DFT results

When ZrSiC2 (No. 123) is calculated with SevenNet-l3i5 (machine-learned potential) (remark: doubtful: it relaxed to a cell whose proportions differ from the given one's by over 8%; without LO-TO splitting), the ω_max(Γ) is 729 cm^-1.
When NiHfF6 (No. 225) is calculated with PET-OMat-S (machine-learned potential) (remark: without LO-TO splitting), the ω_max(Γ) is 671 cm^-1.
As measured, GeTe (rhombohedral, R3m) at ambient pressure has a highest zone-centre phonon of 122 cm⁻¹ (A1 mode, Raman). When α-germanium telluride (external pressure of 6 GPa) is calculated with LDA (remark: doubtful: differences from other cells or methods may come from unequal k-meshes, smearings or other settings; without LO-TO splitting), the ω_max(Γ) is 101 cm^-1.
We ran r2SCAN on TiAl (P4/nmm) (-1.5% uniaxial strain along [100]) (remark: without LO-TO splitting) and found that its ω_max(Γ) is 292 cm^-1.